* Ti$_3$Sn intermetallic (space group I4/mmm), (100) surface, 4.0 Å thick film: optPBE-vdW E$_{vac}$ − E$_F$ 4.01 eV
* CaAsSe$_3$ (space group P1), As-site Si (site 1 of 2), on 1 of 6 sublattice sites: HSE06 (remark: doubtful: it includes the strain energy of another functional's geometry) substitutional energy 0.38 eV
* TiAl$_6$ intermetallic (space group C2/m), (100) surface, 14.2 Å thick film: HSEsol computed VBM–CBM gap 0.00 eV
* Sc$_6$FeSe$_2$ (scandium iron selenide) (space group P$\bar{6}$2m), (10$\bar{1}$0) surface, 19.0 Å thick film: vdW-DF3-opt2 (remark: doubtful: it includes the strain energy of another functional's geometry) surface energy per unit area 0.87 J/m2
* ordered Cd$_{0.4}$Zn$_{0.6}$Se (space group I$\bar{4}$m2), (100) surface, 6.1 Å thick film: r²SCAN VBM depth below vacuum 5.79 eV
* ZnCN2 (space group R-3m), (10-10) surface, 9.3 Å film: PET-MAD-S 1.6+D3(BJ) (machine-learned potential) surface energy per unit area 1.01 J/m2
* pyrochlore lead pyrotantalate: MACE-MPA-0+D3(BJ) (machine-learned potential) atomic volume 14.1 Å^3/atom
* ScTiNi4Al2 (space group P4/mmm), W substituting for Ti, 1 in 4: LDA (remark: doubtful: it includes the strain energy of another functional's geometry) substitutional energy 1.54 eV